DFT (r2SCAN) predicts that GdRh (space group Pm$\bar{3}$m, #221) has a reflectance at a wavelength of 450 nm of 42 %, a reflectance at a wavelength of 550 nm of 41 %, a reflectance at a wavelength of 633 nm of 50 % and a reflectance at a wavelength of 650 nm of 52 %.
DFT (r2SCAN) gives ZnInSn$_{2}$ (space group P4/mmm, #123) a zz component of the Zn electric-field-gradient tensor in its principal axis system of -1.26 ×10²¹ V/m², an asymmetry parameter of the electric field gradient at Zn of 0.00, a magnitude of e²qQ/h at the Zn site of 3.71 MHz, a highest-frequency Zn NQR line of 1.11 MHz, a zz component of the In electric-field-gradient tensor in its principal axis system of 0.73 ×10²¹ V/m² and an asymmetry parameter of the electric field gradient at In of 0.00.
DFT (r2SCAN) predicts that CaSc$_{4}$Pt$_{5}$ (space group P4/mmm, #123) has an average QTAIM charge of Ca of 1.37 e, an average QTAIM charge of Sc of 1.68 e and an average QTAIM charge of Pt of -1.62 e.
DFT (r2SCAN) predicts that RuCuAl$_{2}$ (space group P4/mmm, #123) has a plasma frequency of 6.02 eV, an RMS Fermi velocity of 7.24 ×10⁵ m/s, a ρ·λ of 10.1 ×10⁻¹⁶ Ω m², a minimum unscreened plasma frequency of 5.35 eV, a largest principal plasma frequency of 6.33 eV and a product of bulk resistivity and mean free path (ρ$_{0λ}$) along the optimal axis of 9.16 ×10⁻¹⁶ Ω m².
DFT (r2SCAN) gives Nb3CoC (space group Cmcm) an E$_{f}$ of -0.36 eV/atom.
r²SCAN+U+rVV10 gives Cs2NaCrCl6 (space group Fm-3m) an E$_{f}$ of -1.99 eV/atom.
r²SCAN+U shifted to the HSE06 gap predicts that AlTiW$_{2}$O$_{8}$ (space group P$\bar{1}$, #2) has a long-wavelength refractive index of 2.52, an ion-clamped dielectric constant of 6.34, a refractive index at a wavelength of 589 nm of 2.40, a static electronic birefringence of 0.141, a birefringence Δn at 589 nm of 0.289 and a threshold energy for direct absorption of 1 per micrometer of 1.39 eV.
r²SCAN shifted to the HSE06 gap predicts that RbK2AgF6 (space group P21/c) has a principal index of refraction at λ = 589 nm with vibration direction 13° from c of 1.59, a refractive index n$_{b}$ at 589 nm of 1.60 and a principal refractive index at 589 nm (21° from a) of 1.60.
hybrid DFT (HSE06) gives C18H19NO2 (space group P-1) a calculated bandgap energy of 4.17 eV.
DFT (r2SCAN) predicts that Pd$_{3}$Ag$_{4}$ (space group Immm, #71) has a real part of the dielectric constant at a wavelength of 633 nm of -6.7 and an Im(ε) at 633 nm of 14.
DFT (r2SCAN) gives ZrNiRhSi2 (space group I-4m2) a nearest-neighbour spacing d(Si–Si) of 2.31 Å, a minimum Ni–Si interatomic distance of 2.33 Å, a minimum Rh–Si interatomic distance of 2.33 Å and a minimum Zr–Si interatomic distance of 2.92 Å.
r²SCAN+rVV10 predicts that C8H6O5Pb (space group P21/c) has a linear pressure coefficient of E$_{g}$ of -93.2 meV/GPa, a calculated volume deformation potential of the band gap a$_{V}$ of 2.29 eV, a calculated direct band gap deformation potential ∂E$_{g}$,dir/∂ln V of 2.02 eV and a B of 24.5 GPa.
r²SCAN+U+rVV10 shifted to the HSE06 gap predicts that CrSO$_{4}$·5H$_{2}$O (space group P$\bar{1}$, #2) has a threshold energy for direct absorption of 1 per micrometer of 6.26 eV, a calculated E$_{onset}$ − E$_{g}$ of 2.13 eV, a threshold energy for direct absorption of 10 per micrometer of 8.44 eV, a direct optical absorption coefficient α at λ = 589 nm of 0.00 per μm and a theoretical maximum power conversion efficiency of a 0.5 μm thick solar cell from direct absorption of 0.0 %.
hybrid DFT (HSE06) predicts that Cs₂RhCl₂F₄ (space group I4/mmm) has a calculated bandgap energy of 2.02 eV.
r²SCAN+rVV10 predicts that VSe2 (space group R-3m) has a net magnetization of 0.20 T and a Fermi-level spin polarization of 82 %.
DFT (r2SCAN) predicts that ScInGe (space group Cmcm, #63) has a color coordinate L* of 80, a redness (a*) of -1, a yellowness (b*) of -1 and a colour coordinate C* (CIELAB) of 2.